First-principles data

| compound | system | theory | remark | adsorbate formation energy averaged over the layer, 4.6 nm⁻², with chemical potentials set by Mo(s), CH4(g) and H2(g) [eV] |
|---|---|---|---|---|
| an adlayer of MoCp on Mo(110) | 1.75 nm² cell | RPBE//rev-vdW-DF2 | not checked against measurements; at best metastable in rev-vdW-DF2; a forced packing, past saturation | 7.04 |